DFT results

LuPo2Tl [R-3m] was studied in PBEsol, where its bulk modulus equals 35 GPa.
The (101) surface plane of Ga2PdSc3 [P4/mmm] (6.3 Å film) was studied in PBEsol, where its theoretical band gap equals 0.00 eV.
Within r²SCAN, a neutral vacant carbon site in C2K2MgO6 [R-3m] (44-atom cell) is found to have a mean outward shift of the defect site's first shell of neighbours of -0.081 Å and a largest shift of a host atom of 0.260 Å.
The (110) surface of WIr2Al [P4/mmm] (10.0 Å film) was studied in r²SCAN, where its mean distance to the nearest neighbour equals 2.572 Å, its distance between the film's outermost nuclei equals 8.577 Å and its shortest distance between two atoms equals 2.473 Å.
Within HSE06, oxygen-site nitrogen in cubic BaNbO3 (1 in 24) (remark: doubtful) is found to have a substitution energy of 2.24 eV.
Cobalt-site germanium in BCo2 [I4/mcm] (1 in 16) was studied in PBEsol, where its lattice constant a equals 4.951 Å, its lattice constant c equals 4.166 Å, its mean distance from the doped site to its 15 nearest neighbours equals 2.476 Å and its change in volume per atom equals 1.535 %.
Within HISS, monoclinic F6FeNa3 is found to have a theoretical widest gap near the Fermi level of 6.571 eV, a theoretical gap between filled and empty levels of 6.571 eV and a largest spin moment on one atom of 4.314 μB.
Within PBEsol, the (10-10) surface of CeAgPb [P63mc] (4.2 Å film) is found to have a surface energy of 1.12 J/m2.